r2SCAN, at 300 K with vibrations gives CaLaAu2Ge2 (calcium lanthanum gold germanide) [P-3m1] a volume at 300 K with vibrations by r2SCAN of 23.46 Å³ per atom. r2SCAN, at 300 K with vibrations predicts that HoAl2 [Fd-3m] has a volume at 300 K with vibrations by r2SCAN of 20.01 Å³ per atom.